We ran PBEsol on Cu2CdGeTe4 (I-4) ((001) in-plane biaxial strain of -4.5%) and found that its E_strain is 24.39 meV per atom and its direction-averaged in-plane stress σip (positive for tension) is -3.118 GPa.
When TaV2Si6 (C222) (+3% biaxial strain in the (001) plane, other dimensions held) is calculated with r2SCAN, the mean density of states in a window of roughly ±0.2 eV centred on EF is 0.425 states/eV per atom, the E_strain is 30.52 meV per atom and the direction-averaged in-plane stress σip (positive for tension) is 11.48 GPa.
We ran PBEsol on CoGaGe (P4/nmm) ((001) in-plane biaxial strain of +2.4%) and found that its a is 4.014 Å, its lattice parameter c is 5.387 Å, its density ρ is 7.701 g/cm³, its mean nearest-neighbor separation is 2.462 Å, its minimum distance from Ge to its nearest neighbors is 2.452 Å and its longest Ge bond length in the first coordination shell is 2.907 Å.
When TiRuAl2 (F-43m) is calculated with ωB97X, the computed direct gap Eg,dir is 4.617 eV.
We ran PBEsol on Al3PAsSb (P3m1) (in the Ga3PAsSb lattice) (remark: doubtful: the gap is so narrow that the bands may be inverted) and found that its electron effective mass is 0.37 m0.
We ran PBEsol on Ti3GaN2 (P63/mmc) (at 2.5 GPa) and found that its mean density of states in a window of roughly ±0.4 eV centred on EF is 0.467 states/eV per atom.
When Sc2InGaO6 (R3) is calculated with AM05, the computed direct gap Eg,dir is 3.249 eV.
When HgGeSe (P3m1) is calculated with LDA, the mean density of states in a window of roughly ±0.2 eV centred on EF is 0.254 states/eV per atom and the mean carrier speed at the Fermi energy is 7.640 10⁵ m/s.
We ran PET-OMAD-S (machine-learned potential) on Ti6CdSn (Pmm2) and found that its E_f is -0.17 eV per atom.
When GdRhGa (C2/m) is calculated with r2SCAN, the magnetic moment is 2.37 μB per atom.
We ran r2SCAN on Ga2Al6N4Sb3As (Cm) ([010] axis strained uniaxially by +3%) and found that its mean density of states in a window of roughly ±0.4 eV centred on EF is 0.176 states/eV per atom, its E_strain is 4.164 meV per atom and its σ (uniaxial, tension positive) is 2.722 GPa.
Measurements on unstrained BeO (beta, tetragonal, P42/mnm) find a density of 2.69 g/cm³. Measurements on unstrained BeO (β, P42/mnm) find a = 4.75, c = 2.74 Å (high-temperature phase, prepared at 2100 C, X-ray diffraction). We ran PBEsol on β-beryllium monoxide ((001) in-plane biaxial strain of +0.5%) and found that its a is 4.637 Å, its lattice parameter c is 2.684 Å, its density ρ is 2.879 g/cm³, its mean nearest-neighbor separation is 1.620 Å, its minimum distance from Be to its nearest neighbors is 1.620 Å and its longest Be bond length in the first coordination shell is 1.678 Å.